Within r²SCAN+rVV10, monoclinic Mg3Zn12AlOF31 (#8) is found to have an E_ST (hole) of 1.52 eV and an energy of the self-trapped hole level above the valence band maximum of 3.08 eV.

Within r2SCAN, Na2Ba4(O2)5 (C2/m) is found to have an E_ST (hole) of 1.08 eV and an energy of the self-trapped hole level above the valence band maximum of 2.54 eV.